Simulation summary

[HSE] InAl3P3As (space group Amm2), at 1 GPa: calculated minimum direct energy gap = 1.780 eV
[HSE] CdTe: calculated minimum direct energy gap = 1.517 eV [observed: band gap 1.5 eV (bulk)]